Simulation summary

When the aqueous cleavage of the Si-N bond of SiF3-NHSiH3 (a cluster model of silicon nitride) by NH2OH (by its O) (3 further explicit waters, etchant at 1 mol/L, an alternative to the lowest path found, associative path) is calculated with r2SCAN-D4/SMD//B3LYP-D4 (remark: this method missed its lab check; rough, as a constrained structure stands in for a saddle; ωB97M-V's Si-N barriers are far below those from measured etch rates), the overall free-energy barrier ΔG‡ (25 °C, largest climb from the reactants or any earlier minimum) is 37.0 kJ/mol.

When the aqueous cleavage of the Si-O bond of Si(CH2SiH3)(OH)2-OSiH3 (a cluster model of a low-k film or a silane's monolayer) by HF with H3O⁺ (3 further explicit waters, etchant at 1 mol/L, its parts already together, an alternative to the lowest path found, associative path) is calculated with PBE0-D3(BJ)/SMD//B3LYP-D4 (remark: this method missed its lab check), the overall free-energy barrier ΔG‡ (25 °C, largest climb from the reactants or any earlier minimum) is 70.3 kJ/mol.

When the aqueous oxidation of the Si-H bond of SiH(GeH3)F-H (a cluster model of SiGe) by HO2⁻ (3 further explicit waters, etchant at 1 mol/L, multistep oxidation) is calculated with ωB97M-V/SMD//B3LYP-D4 (remark: this method missed its lab check; probably too high, as this functional overestimates saddles with a long O-O bond), the overall free-energy barrier ΔG‡ (25 °C, largest climb from the reactants or any earlier minimum) is 74.9 kJ/mol, the base-10 logarithm of the per-bond Eyring rate in s⁻¹ at 25 °C and an etchant concentration of 1 mol L⁻¹ is -0.3 and the log10 of the bimolecular Eyring rate constant per bond (L mol⁻¹ s⁻¹, 25 °C, dilute limit) is 6.1.

We ran ωB97M-V/SMD//B3LYP-D4 on Si-H bond cleavage in Si(SiH3)F2-H (Si cluster model) by aqueous F⁻ (3 further explicit waters, etchant at 1 mol/L, associative path) (remark: this method missed its lab check) and found that its activation free energy at 25 °C (largest rise from the reactants or any earlier minimum, on or off the pathway) is 92.7 kJ/mol, its base-10 logarithm of the per-bond Eyring rate in s⁻¹ at 25 °C and an etchant concentration of 1 mol L⁻¹ is -3.4 and its log10 of the bimolecular Eyring rate constant per bond (L mol⁻¹ s⁻¹, 25 °C, dilute limit) is -0.8.

We ran ωB97M-V/C-PCM//B3LYP-D4 on Si–Si bond oxidation in Si(SiH3)3-SiH3 (Si cluster model) by aqueous HO2⁻ (3 further explicit waters, etchant at 1 mol/L, multistep oxidation) (remark: this method missed its lab check) and found that its overall free-energy barrier ΔG‡ (25 °C, largest climb from the reactants or any earlier minimum) is 31.7 kJ/mol and its base-10 logarithm of the per-bond Eyring rate in s⁻¹ at 25 °C and an etchant concentration of 1 mol L⁻¹ is 7.2.

We ran ωB97M-V/C-PCM//B3LYP-D4 on wet-chemical oxidation of the Ge–Ge bond in the germanium model GeH(GeH3)F-GeH3 with aqueous H2O2 as the oxidant (3 further explicit waters, etchant at 1 mol/L, multistep oxidation) (remark: this method missed its lab check; ωB97M-V's barriers for Ge and SiGe are far above those from measured etch rates) and found that its overall free-energy barrier ΔG‡ (25 °C, largest climb from the reactants or any earlier minimum) is 135.6 kJ/mol and its base-10 logarithm of the per-bond Eyring rate in s⁻¹ at 25 °C and an etchant concentration of 1 mol L⁻¹ is -11.0.

We ran PBE0-D3(BJ)/SMD//B3LYP-D4 on Si–Si bond cleavage by water in the Si cluster model Si(SiH3)2(OH)-SiH3 in the aqueous phase (3 further explicit waters, in pure water, associative path) (remark: this method missed its lab check) and found that its overall free-energy barrier ΔG‡ (25 °C, largest climb from the reactants or any earlier minimum) is 104.5 kJ/mol and its log10 of the per-bond transition state theory rate in s⁻¹ at 25 °C in pure H2O is -5.5.

When hydrolysis of the Si–Sn bond in the SiGeSn cluster model SiF3-SnH3 by H2O in aqueous solution (3 further explicit waters, in pure water, associative path) is calculated with PBE0-D3(BJ)/SMD//B3LYP-D4 (remark: this method missed its lab check), the overall free-energy barrier ΔG‡ (25 °C, largest climb from the reactants or any earlier minimum) is 51.1 kJ/mol and the log10 of the per-bond transition state theory rate in s⁻¹ at 25 °C in pure H2O is 3.8.

We ran ωB97M-V/C-PCM//B3LYP-D4 on Si–O bond cleavage in Si(OSiH3)F2-OSiH3 (a cluster model of SiO2) by OH⁻ in aqueous solution (3 further explicit waters, etchant at 1 mol/L, associative path) (remark: this method missed its lab check) and found that its overall free-energy barrier ΔG‡ (25 °C, largest climb from the reactants or any earlier minimum) is 63.2 kJ/mol and its base-10 logarithm of the per-bond Eyring rate in s⁻¹ at 25 °C and an etchant concentration of 1 mol L⁻¹ is 1.7.

We ran PBE0-D3(BJ)/SMD//B3LYP-D4 on hydrolytic cleavage of the silicon–nitrogen bond of the SiCN model compound Si(CH3)3-NHSiH3 by H3O⁺ in aqueous acid (3 further explicit waters, etchant at 1 mol/L, an alternative to the lowest path found, direct path with no adduct) (remark: this method missed its lab check; ωB97M-V's Si-N barriers are far below those from measured etch rates) and found that its overall free-energy barrier ΔG‡ (25 °C, largest climb from the reactants or any earlier minimum) is 36.5 kJ/mol.

When the reaction in which H2O2 in water oxidizes the germanium–sulfur bond of the GeS2 model cluster GeH2(OH)-SGeH3 (3 further explicit waters, etchant at 1 mol/L, multistep oxidation) is calculated with ωB97M-V/C-PCM//B3LYP-D4 (remark: this method missed its lab check; leaves out a competing branch in which the oxidant splits; B3LYP-D4 and ωB97M-V disagree, so the saddle may be misplaced; probably too high, as this functional overestimates saddles with a long O-O bond), the overall free-energy barrier ΔG‡ (25 °C, largest climb from the reactants or any earlier minimum) is 164.4 kJ/mol and the base-10 logarithm of the per-bond Eyring rate in s⁻¹ at 25 °C and an etchant concentration of 1 mol L⁻¹ is -16.0.

When H3PO4 attack on a Ge(SiH3)(OH)2-SiH3 cluster representing SiGe with Ge–Si bond rupture in aqueous medium (3 further explicit waters, etchant at 1 mol/L, an alternative to the lowest path found, direct path with no adduct) is calculated with LC-ωPBE-D3(BJ)/SMD//B3LYP-D4 (remark: this method missed its lab check; ωB97M-V's barriers for Ge and SiGe are far above those from measured etch rates), the overall free-energy barrier ΔG‡ (25 °C, largest climb from the reactants or any earlier minimum) is 171.1 kJ/mol.

We ran ωB97M-V/C-PCM//B3LYP-D4 on the aqueous cleavage of the Si-O bond of Si(OH)3-OSiF3 (a cluster model of SiO2) by H3PO4 (3 further explicit waters, etchant at 1 mol/L, an alternative to the lowest path found, associative path) (remark: this method missed its lab check) and found that its overall free-energy barrier ΔG‡ (25 °C, largest climb from the reactants or any earlier minimum) is 76.3 kJ/mol.

We ran DLPNO-CCSD(T)/CBS//B3LYP-D4 plus ωB97M-V/SMD solvation on the Si–N bond-breaking reaction between HF and Si(NHSiH3)2(NH2)-NH2 (silicon nitride in the cluster approximation) under aqueous conditions (3 further explicit waters, etchant at 1 mol/L, associative path) (remark: this method missed its lab check; ωB97M-V's Si-N barriers are far below those from measured etch rates) and found that its overall free-energy barrier ΔG‡ (25 °C, largest climb from the reactants or any earlier minimum) is 20.9 kJ/mol and its base-10 logarithm of the per-bond Eyring rate in s⁻¹ at 25 °C and an etchant concentration of 1 mol L⁻¹ is 9.1.

We ran ωB97M-V/SMD//B3LYP-D4 on the aqueous cleavage of the Si-O bond of SiH-O at a corner of the cage Si4O6, whose other corners bear H (a cluster model of hydrogen silsesquioxane) by water (helped by H3PO4) (3 further explicit waters, etchant at 1 mol/L, associative path) (remark: this method missed its lab check; a lower path may exist) and found that its overall free-energy barrier ΔG‡ (25 °C, largest climb from the reactants or any earlier minimum) is 55.3 kJ/mol, its base-10 logarithm of the per-bond Eyring rate in s⁻¹ at 25 °C and an etchant concentration of 1 mol L⁻¹ is 3.1 and its log10 of the bimolecular Eyring rate constant per bond (L mol⁻¹ s⁻¹, 25 °C, dilute limit) is 3.1.

We ran PBE0-D3(BJ)/SMD//B3LYP-D4 on the aqueous cleavage of the Si-N bond of Si(NH2)2-NH in the ring Si(NH2)2NH(SiH2NH)2 (a cluster model of silicon nitride) by acid hydrolysis with H3O⁺ (3 further explicit waters, etchant at 1 mol/L, associative path) (remark: this method missed its lab check; probably overstates the barrier, as another protonated group would leave first; another path, with a much lower barrier, may be taken instead; ωB97M-V's Si-N barriers are far below those from measured etch rates) and found that its overall free-energy barrier ΔG‡ (25 °C, largest climb from the reactants or any earlier minimum) is 59.7 kJ/mol and its base-10 logarithm of the per-bond Eyring rate in s⁻¹ at 25 °C and an etchant concentration of 1 mol L⁻¹ is 2.3.

We ran ωB97M-V/C-PCM//B3LYP-D4 on aqueous-phase Si–Cl scission of Si(OH)3-Cl by HF (3 further explicit waters, etchant at 1 mol/L, direct path with no adduct) (remark: this method missed its lab check) and found that its overall free-energy barrier ΔG‡ (25 °C, largest climb from the reactants or any earlier minimum) is 50.7 kJ/mol and its base-10 logarithm of the per-bond Eyring rate in s⁻¹ at 25 °C and an etchant concentration of 1 mol L⁻¹ is 3.9.

When the reaction in which H2O2 in water oxidizes the germanium–silicon bond of the SiGe model cluster GeH(SiH3)F-SiH3 (3 further explicit waters, etchant at 1 mol/L, multistep oxidation) is calculated with PBE0-D3(BJ)/SMD//B3LYP-D4 (remark: this method missed its lab check; ωB97M-V's barriers for Ge and SiGe are far above those from measured etch rates), the overall free-energy barrier ΔG‡ (25 °C, largest climb from the reactants or any earlier minimum) is 99.7 kJ/mol and the base-10 logarithm of the per-bond Eyring rate in s⁻¹ at 25 °C and an etchant concentration of 1 mol L⁻¹ is -4.7.

When the aqueous cleavage of the Si-O bond of Si(CH2Cl)(OH)2-OSiH3 (a cluster model of a low-k film or a silane's monolayer) by OH⁻ (3 further explicit waters, etchant at 1 mol/L, associative path) is calculated with ωB97M-V/C-PCM//B3LYP-D4 (remark: this method missed its lab check), the overall free-energy barrier ΔG‡ (25 °C, largest climb from the reactants or any earlier minimum) is 51.0 kJ/mol and the base-10 logarithm of the per-bond Eyring rate in s⁻¹ at 25 °C and an etchant concentration of 1 mol L⁻¹ is 3.9.

We ran LC-ωPBE-D3(BJ)/SMD//B3LYP-D4 on the aqueous cleavage of the B-N bond of B(NH2)(OH)-NHB(NH2)2 (a cluster model of boron nitride) by F⁻ (3 further explicit waters, etchant at 1 mol/L, an alternative to the lowest path found, associative path) (remark: this method missed its lab check) and found that its overall free-energy barrier ΔG‡ (25 °C, largest climb from the reactants or any earlier minimum) is 106.5 kJ/mol.

When aqueous-phase scission of the silicon–oxygen bond in Si(OH)3-OSi(OH)3 (a molecular model for SiO2) by the F⁻ ion (4 further explicit waters, etchant at 1 mol/L, associative path) is calculated with r2SCAN-D4/SMD//B3LYP-D4 (remark: this method missed its lab check), the overall free-energy barrier ΔG‡ (25 °C, largest climb from the reactants or any earlier minimum) is 58.2 kJ/mol and the base-10 logarithm of the per-bond Eyring rate in s⁻¹ at 25 °C and an etchant concentration of 1 mol L⁻¹ is 2.6.

We ran PBE0-D3(BJ)/SMD//B3LYP-D4 on hydrolysis of the Ge–Si bond in the SiGe cluster model Ge(SiH3)F2-SiH3 by H2O in aqueous solution (3 further explicit waters, in pure water, an alternative to the lowest path found, associative path) (remark: this method missed its lab check; ωB97M-V's barriers for Ge and SiGe are far above those from measured etch rates) and found that its overall free-energy barrier ΔG‡ (25 °C, largest climb from the reactants or any earlier minimum) is 156.2 kJ/mol.

When the aqueous wet-etch step in which two HF together break the Si-O bond of the SiO2 model Si(OH)2F-OSi(OH)3 (3 further explicit waters, etchant at 1 mol/L, its parts already together, associative path) is calculated with ωB97M-V/C-PCM//B3LYP-D4 (remark: this method missed its lab check), the overall free-energy barrier ΔG‡ (25 °C, largest climb from the reactants or any earlier minimum) is 49.7 kJ/mol and the lg(k/s⁻¹) per bond from Eyring theory at 25 °C and c(preassociated etchant) = 1 mol/L is 4.1.

When the aqueous oxidation of the Si-Sn bond of SiF3-SnH3 (a cluster model of SiGeSn) by HO2⁻ (3 further explicit waters, etchant at 1 mol/L, a second alternative to the lowest path found, multistep oxidation) is calculated with PBE0-D3(BJ)/SMD//B3LYP-D4 (remark: this method missed its lab check; rough, as a constrained structure stands in for a saddle), the overall free-energy barrier ΔG‡ (25 °C, largest climb from the reactants or any earlier minimum) is 34.3 kJ/mol.

We ran ωB97M-V/C-PCM//B3LYP-D4 on the aqueous cleavage of the Si-C bond of Si(OH)2F-CH3 (a cluster model of a low-k organosilicate) by acid hydrolysis with H3O⁺ (3 further explicit waters, etchant at 1 mol/L, associative path) (remark: this method missed its lab check; probably too high, as the hydronium must stay beside the bond) and found that its overall free-energy barrier ΔG‡ (25 °C, largest climb from the reactants or any earlier minimum) is 197.9 kJ/mol and its base-10 logarithm of the per-bond Eyring rate in s⁻¹ at 25 °C and an etchant concentration of 1 mol L⁻¹ is -21.9.

We ran r2SCAN-D4/SMD//B3LYP-D4 on the aqueous cleavage of the Ge-O bond of Ge(GeH3)3-OH (a cluster model of germanium) by HF2⁻ (3 further explicit waters, etchant at 1 mol/L, associative path) (remark: this method missed its lab check) and found that its overall free-energy barrier ΔG‡ (25 °C, largest climb from the reactants or any earlier minimum) is 46.7 kJ/mol and its base-10 logarithm of the per-bond Eyring rate in s⁻¹ at 25 °C and an etchant concentration of 1 mol L⁻¹ is 4.6.

When the aqueous oxidation of the Ge-Ge bond of GeH(GeH3)2-GeH3 (a cluster model of germanium) by H2O2 (3 further explicit waters, etchant at 1 mol/L, one-step oxidation) is calculated with PBE0-D3(BJ)/SMD//B3LYP-D4 (remark: this method missed its lab check; B3LYP-D4 and ωB97M-V disagree, so the saddle may be misplaced; ωB97M-V's barriers for Ge and SiGe are far above those from measured etch rates), the overall free-energy barrier ΔG‡ (25 °C, largest climb from the reactants or any earlier minimum) is 151.3 kJ/mol and the base-10 logarithm of the per-bond Eyring rate in s⁻¹ at 25 °C and an etchant concentration of 1 mol L⁻¹ is -13.7.

When the aqueous cleavage of the Si-O bond of Si(OH)3-OAl(OH)3⁻ (a cluster model of a silicate of Al) by HF (3 further explicit waters, etchant at 1 mol/L, associative path) is calculated with PBE0-D3(BJ)/SMD//B3LYP-D4 (remark: this method missed its lab check; the metal has fewer neighbors than in many solids, so may react far more easily than its film; the metal may hold too few waters; forms with a further bridge, which can be much lower, were left out), the overall free-energy barrier ΔG‡ (25 °C, largest climb from the reactants or any earlier minimum) is 64.1 kJ/mol and the base-10 logarithm of the per-bond Eyring rate in s⁻¹ at 25 °C and an etchant concentration of 1 mol L⁻¹ is 1.6.

We ran ωB97M-V/SMD//B3LYP-D4 on Ga–O bond cleavage in Ga(OH)F(H2O)-OGa(OH)2(H2O) (a cluster model of Ga2O3) by OH⁻ in aqueous solution (3 further explicit waters, etchant at 1 mol/L, hydrolysis) (remark: this method missed its lab check; the metal has fewer neighbors than in many solids, so may react far more easily than its film; the metal may hold too few waters; ωB97M-V's barriers on metals are below measured ones; forms with a further bridge, which can be much lower, were left out) and found that its overall free-energy barrier ΔG‡ (25 °C, largest climb from the reactants or any earlier minimum) is 22.8 kJ/mol and its base-10 logarithm of the per-bond Eyring rate in s⁻¹ at 25 °C and an etchant concentration of 1 mol L⁻¹ is 8.8.

We ran PBE0-D3(BJ)/SMD//B3LYP-D4 on the splitting of the Si–O linkage of SiF3-OSi(NH2)3 (a molecular model of silicon oxynitride) by the F⁻ anion in aqueous media (3 further explicit waters, etchant at 1 mol/L, an alternative to the lowest path found, associative path) (remark: this method missed its lab check; rough, as a constrained structure stands in for a saddle) and found that its overall free-energy barrier ΔG‡ (25 °C, largest climb from the reactants or any earlier minimum) is 51.0 kJ/mol.

When Si(SiH3)3-Cl + HF2⁻ (Si-Cl cleavage in water, cluster model of halogen-etched Si) (3 further explicit waters, etchant at 1 mol/L, direct path with no adduct) is calculated with PBE0-D3(BJ)/SMD//B3LYP-D4 (remark: this method missed its lab check; rough, as its top isn't a saddle), the activation free energy at 25 °C (largest rise from the reactants or any earlier minimum, on or off the pathway) is 61.6 kJ/mol and the base-10 logarithm of the per-bond Eyring rate in s⁻¹ at 25 °C and an etchant concentration of 1 mol L⁻¹ is 2.0.

We ran ωB97M-V/SMD//B3LYP-D4 on the aqueous cleavage of the Ge-Ge bond of GeH(GeH3)2-GeH3 (a cluster model of germanium) by F⁻ (3 further explicit waters, etchant at 1 mol/L, direct path with no adduct) (remark: this method missed its lab check; ωB97M-V's barriers for Ge and SiGe are far above those from measured etch rates) and found that its overall free-energy barrier ΔG‡ (25 °C, largest climb from the reactants or any earlier minimum) is 159.7 kJ/mol, its base-10 logarithm of the per-bond Eyring rate in s⁻¹ at 25 °C and an etchant concentration of 1 mol L⁻¹ is -15.2 and its log10 of the bimolecular Eyring rate constant per bond (L mol⁻¹ s⁻¹, 25 °C, dilute limit) is -15.2.